compound & case & theory & remark & excess energy of H on a substitutional site over the most favorable H configuration there [eV] & relative stability of the H interstitial (energy above the lowest-energy H state there) [eV] \\
\hline
hydrogen diffusion along the Σ5 (210)[001] symmetric tilt grain boundary in fcc aluminum & - & RPBE & the same calculation in r2SCAN missed its lab check & 0.23 & 0.00 \\
H diffusion along the coherent interface of Rh(111) with Ru(0001) & matched at 1:1 surface cells, rotated by 0°, Ru strained by -0.6% and -0.6% & RPBE & the same calculation in r2SCAN missed its lab check; an idealized interface & 1.31 & 0.00 \\